Calculated properties

According to rev-vdW-DF2, solid Cr(C7H9O2)3 (C7H9O2 has SMILES CC(=O)C1=C([O-])CCC1) (molecular solid, space group: P21/c, formula units per primitive cell: 4, packing: hypothetical, from the Al analog) has a mean Cr-O bond length of 1.966 Å, a shortest intermolecular C-H contact of 2.49 Å, a shortest intermolecular O-H contact of 2.28 Å and a shortest intermolecular H-H contact of 2.14 Å.